DFT results

When a lead substitutional on gallium (PbGa) (site 1 of 2) in Zn3Ga2Ge3N8 [Cmm2] (1 in every 4 substituted) is calculated with HSE06 hybrid DFT, the density of states N(E) averaged over approximately EF ± 0.4 eV is 0.061 states/eV per atom.
When a selenium substitutional on sulfur (SeS) (site 3 of 7) in TaW3S7Te [P3m1] (1 in every 28 substituted) is calculated with HSE06+D3(BJ), the density of states N(E) averaged over approximately EF ± 0.4 eV is 0.169 states/eV per atom.
We ran optPBE-vdW on Fe2Co5Ni5 [C2/m] and found that its density of states N(E) averaged over approximately EF ± 0.4 eV is 1.071 states/eV per atom, its spin polarisation of the electronic states near the Fermi level is -59.78 % and its largest atomic spin magnetic moment is 2.664 μB.
When Ta3S4 [P63/m] is calculated with DFT-LDA, the density of states N(E) averaged over approximately EF ± 0.4 eV is 0.397 states/eV per atom.
We ran HSE06 hybrid DFT on Au substituting for Mg in MgTi2Sn [P4/mmm] (1 in 8) and found that its density of states N(E) averaged over approximately EF ± 0.4 eV is 0.629 states/eV per atom.
When a neutral Y vacancy (11-fold site) in Y6AlSb2 [P-62m] (27-atom cell) is calculated with DFT-LDA, the density of states N(E) averaged over approximately EF ± 0.4 eV is 1.315 states/eV per atom.
When a neutral vacant manganese site (VMn) in LaPdMnGe2 [I-4m2] (25-atom simulation cell) is calculated with r2SCAN meta-GGA, the density of states N(E) averaged over approximately EF ± 0.4 eV is 0.413 states/eV per atom, the spin polarisation of the electronic states near the Fermi level is 9.61 %, the total magnetic moment per cell is 16.16 μB and the largest atomic spin magnetic moment is 3.984 μB.
We ran r2SCAN-L on a boron substitutional on carbon (BC) (next to 3 Nb and 1 Si) in TaNb2SiC4 [P3m1] (1 in every 16 substituted) and found that its density of states N(E) averaged over approximately EF ± 0.4 eV is 0.378 states/eV per atom.
When a silver substitutional on iridium (AgIr) in Ir4Cu [I4/m] (25% Ag-doped) is calculated with r2SCAN meta-GGA, the density of states N(E) averaged over approximately EF ± 0.4 eV is 0.937 states/eV per atom.
We ran DFT-LDA on WC-type ruthenium monoboride and found that its density of states N(E) averaged over approximately EF ± 0.4 eV is 0.307 states/eV per atom.
We ran HISS on an aluminum substitutional on germanium (Al_{Ge}) (6-fold site) in TiV3C2Ge2 [P3m1] (1 in every 8 substituted) and found that its density of states N(E) averaged over approximately EF ± 0.4 eV is 0.360 states/eV per atom.
When In4Au8BiSb3 [Fmm2] is calculated with DFT (PBEsol), the density of states N(E) averaged over approximately EF ± 0.4 eV is 0.377 states/eV per atom and the energy relative to the composition-weighted average of InAu2Bi and InAu2Sb in their Pmma forms is -1.582 meV atom⁻¹.
When La2Rh3PtP4 [C222] is calculated with vdW-DF3-opt2, the density of states N(E) averaged over approximately EF ± 0.4 eV is 0.517 states/eV per atom.
We ran vdW-DF3-opt1 on Ir substituting for Al in Ti2AlC MAX phase [P63/mmc] (12.5% Ir) and found that its density of states N(E) averaged over approximately EF ± 0.4 eV is 0.535 states/eV per atom.
When an oxygen substitutional on nitrogen (ON) in antiperovskite Ni3ZnN (1 in every 8 substituted) is calculated with r2SCAN meta-GGA, the density of states N(E) averaged over approximately EF ± 0.4 eV is 0.661 states/eV per atom.
We ran rev-vdW-DF2 on Ti2Rh4Ni2B [I4/mmm] and found that its density of states N(E) averaged over approximately EF ± 0.4 eV is 0.567 states/eV per atom.